Cl-covered NiAl(110) at a coverage of 13.0 Cl atoms/nm², starting from the clean surface, lateral cell area of 0.92 nm²; r2SCAN+rVV10 (remark: a rebuilt layer, which a real surface needn't reach; from a provisional projection); initial mean ICOHP of intact Al–Ni backbonds, surface Al later bonded to 1 added Cl -1.42 eV; average Al-Ni back-bond ICOHP after surface modification (unbroken bonds, surface Al with 1 added Cl) -1.44 eV